DFT results

DFT-PBE gives Pt3AuBi2Sn2 (P3m1) an average DOS within approximately ±0.4 eV of the Fermi level of 0.475 states/eV per atom. DFT (LDA) gives a slab model of the (112̄0) surface of RbCsI₂ (about 11 Å thick ({110} on the underlying cubic axes), with Na for the outermost Rb) an electron affinity of 2.46 eV. PBE+D3 predicts that PbSnCs₄Cl₁₂ (#123) (remark: doubtful: it includes the strain energy of another functional's geometry) has an E_mix (ref. Cs₂PbCl₆ and Cs₂SnCl₆, both Fm3̄m) of 0.008 meV/atom. DFT (LDA) predicts that a Ga_Ge center (site 1 of 2) in SnGe₂Sb₂Te₆ (#8) (1 in 6) (remark: doubtful: it includes the strain energy of another functional's geometry) has a substitution energy of -0.27 eV. DFT-PBEsol predicts that Pt₄KCsSe₆ (#160) has a formation enthalpy of -0.63 eV/atom. DFT-r2SCAN gives rock-salt ScN an a-axis length of 4.510 angstrom. In the lab, it shows a = 4.502 Å (rocksalt). r²SCAN+SOC predicts that the (001) surface of ThGe2 (Cmcm) (9.9 Å film) has a work function Φ of 3.63 eV. PET-OMAD-S (machine-learned potential) gives a two-dimensional (2D) nanosheet of TiPBr (#59) (1 layer) (remark: doubtful: it includes the strain energy of another functional's geometry) a formation enthalpy of -1.01 eV/atom.